Simulation summary

Formula  Symmetry  Theory  Maximum longitudinal piezoelectric coefficient e33* [C m⁻²]  Highest longitudinal piezoelectric charge constant d [pC/N]  Highest piezoelectric d constant for shear deformation [pC/N]  Absolute value of the hydrostatic piezoelectric charge coefficient [pC/N]  Largest longitudinal piezoelectric voltage constant [mV m/N]  Maximum piezoelectric coupling k² for the thickness mode [%]
Si2ON2  Cmc21  r²SCAN  0.33  1.1  2.6  0.1  22.9  0.6
Ag2SO4  I-42m  r²SCAN  0.06  6.0  20.9  0.0  68.1  0.0
Hg2SnSiP4  I-4  r²SCAN  0.13  1.3  5.1  0.0  8.2  0.1
AgInTeS  Cc, #9  r²SCAN+rVV10 and r²SCAN  0.27  6.4  13.5  1.1  61.6  0.9